Simulation summary

| Crystal | Case | Functional | Remark | Result |
|---|---|---|---|---|
| amorphous Si3N4 with surface densities of 4.3 NH2 and 4.3 NH per nm² | reaction Ru(acac)2(CO)2 → RuC12H14O6* (in which the surface's Si-N bond parts; Ru(acac)2(CO)2 = bis(acetylacetonato)dicarbonylruthenium), simulation cell cross-section 2.33 nm² | r2SCAN+rVV10 | one patch of a glass that a learned potential made; the slab has a lower form | Bader charge of the reacting Si atom at the transition state 3.13 e; Bader charge of the reacting N atom at the transition state -1.66 e; Bader charge of the reacting C atom at the transition state 0.86 e; Bader charge of the reacting O atom at the transition state -1.15 e |
| bare TiN(100) | reaction InMe3 → InMe2* + Me* (InMe3 = trimethylindium) at a full inhibitor layer of butanethiol (bound by BuSH → C4H9S* + ½ H2; 5.6 per nm²), less one molecule per cell,, 1.78 nm² cell | r2SCAN+rVV10 | not checked against measurements; from a constrained structure, not a true saddle; the inhibitors move aside, over an unknown barrier; the reference layer relaxed to a lower form; the top may be a constrained point on the way into the layer | ΔE‡ relative to the separated reactants 0.42 eV; transition-state energy difference between the inhibited and uninhibited surfaces (inhibited − uninhibited, each at its best site) 1.26 eV |